| Formula | System | Theory | Remark | Result |
|---|---|---|---|---|
| (OH + H)/Si(100)-(2×1) with one pair on every dimer and all pairs oriented alike along the row | band of the torsion of OH bonded to Si (one mode per cell) at the reacting site after the step O-H* + Hf(NEtMe)4 → O-Hf(NEtMe)3* + HNEtMe, cell area 1.2 nm² | r²SCAN+rVV10 | not checked against measurements; this method's intensities are noisy on Si and Ge, and weak ones by twofold or more; the product may have lower forms | infrared band strength per cell for out-of-plane polarisation 0.2 km/mol |
| α-cristobalite SiO<sub>2</sub>(101) surface with 4.9 single silanol groups per nm² | band of the C-C stretch of CH2 bonded to C and Si (mixed with the C-C stretch of CH3 bonded to C; skeletal bend at Si bonded to C and three O; the higher in wavenumber of 2 such; one mode per cell) at the reacting site after the step O-H* + Si(nPr)(OMe)3 → O-Si(nPr)(OMe)2* + MeOH, cell area 1.6 nm² | DFT (PBEsol) | not checked against measurements; the product may have lower forms; rough, from few k-points | IR intensity per cell summed over both in-plane directions 13 km/mol |
| β-Si<sub>3</sub>N<sub>4</sub>(0001) functionalized with NH<sub>2</sub> at 6.0/nm² and NH at 6.0/nm² | band of the scissor of NH2 bonded to Si (3 modes per cell) at the reacting site after the step N-H* + Hf(NMe2)4 → N-Hf(NMe2)3* + HNMe2, cell area 1.5 nm² | DFT (PBEsol) | not checked against measurements; the product may have lower forms | infrared band strength per cell for out-of-plane polarisation 43 km/mol |